Simulation summary

Q: What does HSE06 hybrid DFT give for near-interface P_Si in SiO₂/4H-SiC (polar faces) (SiO₂ on carbon-face (0001̄) 4H-SiC, site in the SiC 1.4 Å away from interface 2, with 4 nearest-neighbour C) (remark: one site in one model)?
A: The net spin moment (charge state +1) is 0.00 μB, the length of the P atom's shortest bond, to C (charge state +1) is 1.807 Å and the intrinsic atomic orbital (IAO) charge of the P atom (charge state +1) is 1.26 e.